Si (Fd-3m) with C on 3.12% of the Si sites (1.5×10²¹ cm⁻³), periodic array of neutral dopants, at the undoped r2SCAN lattice, no spin-orbit coupling / TASK on r2SCAN geometries (remark: not checked against measurements) / dopant-induced VB edge shift (host-core reference): -0.004 eV / VBM spectral weight: 93 % / VBM weight on C: 2.9 % / shift of the conduction band minimum on doping, referenced to the host atomic cores: 0.011 eV / spectral weight PKm(k) of the conduction band edge state: 93 % / CBM weight on C: 3.6 %
bulk Ge (Fd-3m) containing Te_Ge defects at a site fraction of 0.781% (3.4×10²⁰ cm⁻³), periodic arrangement of neutral dopant atoms, undoped bulk r2SCAN cell dimensions, without spin-orbit coupling, E_CBM evaluated at L / HSE06 on r2SCAN geometries (remark: not checked against measurements; dopant states pin the Fermi level, so the carrier count is an estimate) / dopant-induced VB edge shift (host-core reference): -0.058 eV / VBM spectral weight: 98 % / VBM weight on Te: 1.0 % / shift of the conduction band minimum on doping, referenced to the host atomic cores: -0.108 eV / spectral weight PKm(k) of the conduction band edge state: 91 % / CBM weight on Te: 2.1 %
SnO2 (P42/mnm) with a substitutional cerium concentration of 1.7×10²¹ cm⁻³ (6.25% of the tin positions), periodic dopants in the neutral charge state, lattice vectors of the r2SCAN-relaxed undoped host, spin-orbit effects omitted / LAK on r2SCAN geometries (remark: not checked against measurements) / dopant-induced VB edge shift (host-core reference): -0.016 eV / VBM spectral weight: 98 % / VBM weight on Ce: 0.0 % / shift of the conduction band minimum on doping, referenced to the host atomic cores: 0.361 eV / spectral weight PKm(k) of the conduction band edge state: 86 % / CBM weight on Ce: 0.4 %
2H-MoS2 (P63/mmc) with 12.5% of the Mo atoms replaced by Nb (2.3×10²¹ cm⁻³), bulk layered material, ordered neutral dopants, lattice constants fixed at pristine r2SCAN+rVV10 values, SOC neglected / LAK on r2SCAN+rVV10 geometries (remark: not checked against measurements) / dopant-induced VB edge shift (host-core reference): 0.241 eV / VBM spectral weight: 91 % / VBM weight on Nb: 9.5 % / shift of the conduction band minimum on doping, referenced to the host atomic cores: 0.101 eV / spectral weight PKm(k) of the conduction band edge state: 91 % / CBM weight on Nb: 1.5 %
GaAs (F-43m) with Cd on 3.12% of the Ga sites (6.9×10²⁰ cm⁻³), periodic array of neutral dopants, at the undoped r2SCAN lattice, no spin-orbit coupling / LAK on r2SCAN geometries (remark: not checked against measurements) / dopant-induced VB edge shift (host-core reference): 0.120 eV / VBM spectral weight: 93 % / VBM weight on Cd: 3.3 % / shift of the conduction band minimum on doping, referenced to the host atomic cores: 0.046 eV / spectral weight PKm(k) of the conduction band edge state: 92 % / CBM weight on Cd: 0.2 %
3C-SiC (F-43m) with N on 1.56% of the C sites (7.6×10²⁰ cm⁻³), periodic array of neutral dopants, at the undoped r2SCAN lattice, no spin-orbit coupling / TASK on r2SCAN geometries (remark: not checked against measurements) / dopant-induced VB edge shift (host-core reference): -0.031 eV / VBM spectral weight: 97 % / VBM weight on N: 0.3 % / shift of the conduction band minimum on doping, referenced to the host atomic cores: -0.057 eV / spectral weight PKm(k) of the conduction band edge state: 99 % / CBM weight on N: 0.8 %
hexagonal ZnO (P63mc) in which In substitutes for 2.08% of the Zn (dopant concentration 8.8×10²⁰ cm⁻³), periodic dopants in the neutral charge state, lattice vectors of the r2SCAN-relaxed undoped host, spin-orbit effects omitted / HSE06 on r2SCAN geometries (remark: not checked against measurements) / dopant-induced VB edge shift (host-core reference): -0.020 eV / VBM spectral weight: 97 % / VBM weight on In: 0.1 % / shift of the conduction band minimum on doping, referenced to the host atomic cores: -0.208 eV / spectral weight PKm(k) of the conduction band edge state: 98 % / CBM weight on In: 4.8 %
N-doped GaAs (F-43m, 3.4×10²⁰ cm⁻³, 1.56% of As sites substituted), periodic dopants in the neutral charge state, lattice vectors of the r2SCAN-relaxed undoped host, spin-orbit effects omitted / r2SCAN (remark: not checked against measurements) / dopant-induced VB edge shift (host-core reference): -0.018 eV / VBM spectral weight: 97 % / VBM weight on N: 0.6 % / shift of the conduction band minimum on doping, referenced to the host atomic cores: -0.424 eV / spectral weight PKm(k) of the conduction band edge state: 51 % / CBM weight on N: 5.3 %
bulk Ge (Fd-3m) containing Ga_Ge defects at a site fraction of 0.781% (3.4×10²⁰ cm⁻³), periodic arrangement of neutral dopant atoms, undoped bulk r2SCAN cell dimensions, without spin-orbit coupling, E_CBM evaluated at L / r2SCAN (remark: not checked against measurements) / dopant-induced VB edge shift (host-core reference): 0.049 eV / VBM spectral weight: 98 % / VBM weight on Ga: 1.4 % / shift of the conduction band minimum on doping, referenced to the host atomic cores: 0.028 eV / spectral weight PKm(k) of the conduction band edge state: 99 % / CBM weight on Ga: 0.4 %
P-doped SiGe (F-43m, 6.25% of Ge sites substituted, 1.5×10²¹ cm⁻³), chemically ordered alloy, periodic neutral impurities, r2SCAN lattice of the undoped host, spin-orbit coupling neglected / r2SCAN (remark: not checked against measurements) / dopant-induced VB edge shift (host-core reference): -0.116 eV / VBM spectral weight: 97 % / VBM weight on P: 2.3 % / shift of the conduction band minimum on doping, referenced to the host atomic cores: -0.110 eV / spectral weight PKm(k) of the conduction band edge state: 97 % / CBM weight on P: 5.7 %
Si-doped GaAs (F-43m, 8.1×10²⁰ cm⁻³, 3.7% of Ga sites substituted), periodic dopants in the neutral charge state, lattice vectors of the r2SCAN-relaxed undoped host, spin-orbit effects omitted / TASK on r2SCAN geometries (remark: not checked against measurements) / dopant-induced VB edge shift (host-core reference): -0.062 eV / VBM spectral weight: 98 % / VBM weight on Si: 0.3 % / shift of the conduction band minimum on doping, referenced to the host atomic cores: -0.164 eV / spectral weight PKm(k) of the conduction band edge state: 82 % / CBM weight on Si: 7.1 %
2H-MoSe2 (P63/mmc) substitutionally doped with vanadium to 3.2×10²⁰ cm⁻³ (2% of the molybdenum sites), bulk layered material, ordered neutral dopants, lattice constants fixed at pristine r2SCAN+rVV10 values, SOC neglected / TASK on r2SCAN+rVV10 geometries (remark: not checked against measurements) / dopant-induced VB edge shift (host-core reference): 0.053 eV / VBM spectral weight: 95 % / VBM weight on V: 4.7 % / shift of the conduction band minimum on doping, referenced to the host atomic cores: 0.018 eV / spectral weight PKm(k) of the conduction band edge state: 99 % / CBM weight on V: 0.8 %
Al-doped GaAs (F-43m, 6.25% of Ga sites substituted, 1.4×10²¹ cm⁻³), periodic dopants in the neutral charge state, lattice vectors of the r2SCAN-relaxed undoped host, spin-orbit effects omitted / r2SCAN (remark: not checked against measurements) / dopant-induced VB edge shift (host-core reference): -0.030 eV / VBM spectral weight: 99 % / VBM weight on Al: 0.8 % / shift of the conduction band minimum on doping, referenced to the host atomic cores: 0.068 eV / spectral weight PKm(k) of the conduction band edge state: 98 % / CBM weight on Al: 1.4 %
InGaZnO4 (R3m) with Tl on 25% of the In sites (3.1×10²¹ cm⁻³), crystal with Ga and Zn in separate layers, periodic array of neutral dopants, at the undoped r2SCAN lattice, no spin-orbit coupling / HSE06 on r2SCAN geometries (remark: not checked against measurements) / dopant-induced VB edge shift (host-core reference): 0.016 eV / VBM spectral weight: 94 % / VBM weight on Tl: 1.3 % / shift of the conduction band minimum on doping, referenced to the host atomic cores: -0.267 eV / spectral weight PKm(k) of the conduction band edge state: 96 % / CBM weight on Tl: 16 %
Si-doped InP (F-43m, 7.3×10²⁰ cm⁻³, 3.7% of In sites substituted), non-SOC calculation, ordered array of charge-neutral dopants, undoped r2SCAN+rVV10 cell parameters / TASK on r2SCAN geometries (remark: not checked against measurements) / dopant-induced VB edge shift (host-core reference): -0.060 eV / VBM spectral weight: 96 % / VBM weight on Si: 0.3 % / shift of the conduction band minimum on doping, referenced to the host atomic cores: -0.256 eV / spectral weight PKm(k) of the conduction band edge state: 73 % / CBM weight on Si: 7.5 %
zinc-blende SiC (3C, F-43m) containing 7.6×10²⁰ Ga atoms/cm³ in place of 1.56% of the C atoms, periodic dopants in the neutral charge state, lattice vectors of the r2SCAN-relaxed undoped host, spin-orbit effects omitted / TASK on r2SCAN geometries (remark: not checked against measurements) / dopant-induced VB edge shift (host-core reference): -0.120 eV / VBM spectral weight: 83 % / VBM weight on Ga: 1.1 % / valence band edge spin splitting (minority minus majority): 0.014 eV / shift of the conduction band minimum on doping, referenced to the host atomic cores: 0.013 eV / spectral weight PKm(k) of the conduction band edge state: 98 %
GaN:O (P63mc, [O] = 1.2×10²¹ cm⁻³, 2.78% of N sites), periodic dopants in the neutral charge state, lattice vectors of the r2SCAN-relaxed undoped host, spin-orbit effects omitted / HSE06 on r2SCAN geometries (remark: not checked against measurements) / dopant-induced VB edge shift (host-core reference): -0.056 eV / VBM spectral weight: 96 % / VBM weight on O: 0.5 % / shift of the conduction band minimum on doping, referenced to the host atomic cores: -0.295 eV / spectral weight PKm(k) of the conduction band edge state: 96 % / CBM weight on O: 2.6 %
InP (F-43m) with S on 1.56% of the P sites (3.1×10²⁰ cm⁻³), periodic array of neutral dopants, at the undoped r2SCAN+rVV10 lattice, no spin-orbit coupling / r2SCAN (remark: not checked against measurements) / dopant-induced VB edge shift (host-core reference): -0.029 eV / VBM spectral weight: 98 % / VBM weight on S: 0.4 % / shift of the conduction band minimum on doping, referenced to the host atomic cores: -0.066 eV / spectral weight PKm(k) of the conduction band edge state: 97 % / CBM weight on S: 1.2 %
InAs (F-43m) with S on 3.7% of the As sites (6.6×10²⁰ cm⁻³), periodic array of neutral dopants, at the undoped r2SCAN+rVV10 lattice, no spin-orbit coupling / TASK on r2SCAN geometries (remark: not checked against measurements) / dopant-induced VB edge shift (host-core reference): -0.075 eV / VBM spectral weight: 96 % / VBM weight on S: 1.0 % / shift of the conduction band minimum on doping, referenced to the host atomic cores: -0.132 eV / spectral weight PKm(k) of the conduction band edge state: 97 % / CBM weight on S: 2.3 %
bulk Ge (Fd-3m) containing Si_Ge defects at a site fraction of 1.85% (8.1×10²⁰ cm⁻³), periodic arrangement of neutral dopant atoms, undoped bulk r2SCAN cell dimensions, without spin-orbit coupling, E_CBM evaluated at L / r2SCAN (remark: not checked against measurements) / dopant-induced VB edge shift (host-core reference): -0.012 eV / VBM spectral weight: 100 % / VBM weight on Si: 1.1 % / shift of the conduction band minimum on doping, referenced to the host atomic cores: 0.004 eV / spectral weight PKm(k) of the conduction band edge state: 100 % / CBM weight on Si: 1.5 %
GaAs (F-43m) with Sn on 3.12% of the Ga sites (6.9×10²⁰ cm⁻³), periodic array of neutral dopants, at the undoped r2SCAN lattice, no spin-orbit coupling / LAK on r2SCAN geometries (remark: not checked against measurements) / dopant-induced VB edge shift (host-core reference): -0.041 eV / VBM spectral weight: 100 % / VBM weight on Sn: 0.9 % / shift of the conduction band minimum on doping, referenced to the host atomic cores: -0.093 eV / spectral weight PKm(k) of the conduction band edge state: 86 % / CBM weight on Sn: 6.3 %
crystalline InGaZnO4 (R3m) at a substitutional Sc doping level of 3.1×10²¹/cm³ (Ga-site fraction 25%), Ga/Zn layer-ordered crystal, periodic neutral dopants, pristine r2SCAN cell, no SOC / r2SCAN (remark: not checked against measurements) / dopant-induced VB edge shift (host-core reference): -0.004 eV / VBM spectral weight: 98 % / VBM weight on Sc: 0.6 % / shift of the conduction band minimum on doping, referenced to the host atomic cores: 0.247 eV / spectral weight PKm(k) of the conduction band edge state: 93 % / CBM weight on Sc: 1.6 %
SnO2 (P42/mnm) with a substitutional molybdenum concentration of 1.1×10²¹ cm⁻³ (4.17% of the tin positions), periodic dopants in the neutral charge state, lattice vectors of the r2SCAN-relaxed undoped host, spin-orbit effects omitted / LAK on r2SCAN geometries (remark: not checked against measurements) / dopant-induced VB edge shift (host-core reference): 0.006 eV / VBM spectral weight: 100 % / VBM weight on Mo: 0.0 % / valence band edge spin splitting (minority minus majority): 0.006 eV / shift of the conduction band minimum on doping, referenced to the host atomic cores: 0.144 eV / spectral weight PKm(k) of the conduction band edge state: 96 %
crystalline InGaZnO4 (R3m) at a substitutional Al doping level of 3.1×10²¹/cm³ (In-site fraction 25%), Ga/Zn layer-ordered crystal, periodic neutral dopants, pristine r2SCAN cell, no SOC / r2SCAN (remark: not checked against measurements) / dopant-induced VB edge shift (host-core reference): 0.047 eV / VBM spectral weight: 97 % / VBM weight on Al: 0.0 % / shift of the conduction band minimum on doping, referenced to the host atomic cores: 0.087 eV / spectral weight PKm(k) of the conduction band edge state: 99 % / CBM weight on Al: 2.7 %
SnO2 (P42/mnm) with F on 3.12% of the O sites (1.7×10²¹ cm⁻³), periodic array of neutral dopants, at the undoped r2SCAN lattice, no spin-orbit coupling / r2SCAN (remark: not checked against measurements) / dopant-induced VB edge shift (host-core reference): -0.071 eV / VBM spectral weight: 95 % / VBM weight on F: 0.2 % / shift of the conduction band minimum on doping, referenced to the host atomic cores: -0.148 eV / spectral weight PKm(k) of the conduction band edge state: 99 % / CBM weight on F: 0.7 %
Ia-3 phase of In2O3 in which gallium substitutes for 6.25% of the indium atoms (1.9×10²¹ dopants per cm³), periodic neutral impurity centers of point group -3, first coordination shell of 6 O, pristine r2SCAN lattice vectors, non-SOC calculation / LAK on r2SCAN geometries (remark: not checked against measurements; another form is close in energy, and other methods may prefer it) / dopant-induced VB edge shift (host-core reference): 0.033 eV / VBM spectral weight: 96 % / VBM weight on Ga: 0.5 % / shift of the conduction band minimum on doping, referenced to the host atomic cores: -0.023 eV / spectral weight PKm(k) of the conduction band edge state: 100 % / CBM weight on Ga: 3.5 %
crystalline InGaZnO4 (R3m) at a substitutional Lu doping level of 1.4×10²¹/cm³ (In-site fraction 11.1%), Ga/Zn layer-ordered crystal, periodic neutral dopants, pristine r2SCAN cell, no SOC / LAK on r2SCAN geometries (remark: not checked against measurements) / dopant-induced VB edge shift (host-core reference): -0.007 eV / VBM spectral weight: 99 % / VBM weight on Lu: 0.1 % / shift of the conduction band minimum on doping, referenced to the host atomic cores: 0.118 eV / spectral weight PKm(k) of the conduction band edge state: 98 % / CBM weight on Lu: 1.3 %
InGaZnO4 (R3m) with H on 6.25% of the O sites (3.1×10²¹ cm⁻³), crystal with Ga and Zn in separate layers, periodic array of neutral dopants, site beside 1 Ga and 3 Zn, at the undoped r2SCAN lattice, no spin-orbit coupling / LAK on r2SCAN geometries (remark: not checked against measurements) / dopant-induced VB edge shift (host-core reference): -0.306 eV / VBM spectral weight: 58 % / VBM weight on H: 0.0 % / shift of the conduction band minimum on doping, referenced to the host atomic cores: 0.344 eV / spectral weight PKm(k) of the conduction band edge state: 86 % / CBM weight on H: 4.0 %
hexagonal GaN (P63mc) in which Zn substitutes for 1.39% of the Ga (dopant concentration 6.1×10²⁰ cm⁻³), periodic dopants in the neutral charge state, lattice vectors of the r2SCAN-relaxed undoped host, spin-orbit effects omitted / r2SCAN (remark: not checked against measurements) / dopant-induced VB edge shift (host-core reference): 0.096 eV / VBM spectral weight: 80 % / VBM weight on Zn: 4.2 % / shift of the conduction band minimum on doping, referenced to the host atomic cores: 0.035 eV / spectral weight PKm(k) of the conduction band edge state: 100 % / CBM weight on Zn: 0.4 %
Sn-doped β-Ga2O3 (C2/m, 8.33% of Ga sites substituted, 3.2×10²¹ cm⁻³), ordered neutral dopants, site CN = 6 (O neighbors), undoped-host lattice (r2SCAN), site sym. m, w/o SOC / r2SCAN (remark: not checked against measurements) / dopant-induced VB edge shift (host-core reference): -0.128 eV / VBM spectral weight: 95 % / VBM weight on Sn: 0.2 % / shift of the conduction band minimum on doping, referenced to the host atomic cores: -0.278 eV / spectral weight PKm(k) of the conduction band edge state: 98 % / CBM weight on Sn: 9.2 %
Si3Ge (P-4m2) with Al on 2.08% of the Ge sites (2.5×10²⁰ cm⁻³), ordered alloy, periodic array of neutral dopants, at the undoped r2SCAN lattice, no spin-orbit coupling / TASK on r2SCAN geometries (remark: not checked against measurements) / dopant-induced VB edge shift (host-core reference): 0.059 eV / VBM spectral weight: 93 % / VBM weight on Al: 1.5 % / shift of the conduction band minimum on doping, referenced to the host atomic cores: 0.029 eV / spectral weight PKm(k) of the conduction band edge state: 99 % / CBM weight on Al: 0.4 %
Ce-substituted SnO2 (P42/mnm, 3.12% of the Sn sublattice, dopant concentration 8.6×10²⁰ cm⁻³), periodic dopants in the neutral charge state, lattice vectors of the r2SCAN-relaxed undoped host, spin-orbit effects omitted / HSE06 on r2SCAN geometries (remark: not checked against measurements) / dopant-induced VB edge shift (host-core reference): -0.004 eV / VBM spectral weight: 99 % / VBM weight on Ce: 0.0 % / shift of the conduction band minimum on doping, referenced to the host atomic cores: 0.184 eV / spectral weight PKm(k) of the conduction band edge state: 93 % / CBM weight on Ce: 0.3 %